First-principles data

W grain-boundary diffusion in the (11$\bar{2}$1)[1$\bar{1}$00] symmetric tilt GB of HCP Ru | PBEsol (remark: the same calculation in r2SCAN missed its lab check) | activation energy including any defect formation (along [1-100]): 3.50 eV | activation energy including any defect formation (along [11-2-6]): 3.50 eV | activation energy in the easiest direction minus the bulk's: -2.05 eV | activation energy in the easiest direction minus the bulk's, plus the segregation energy: -2.23 eV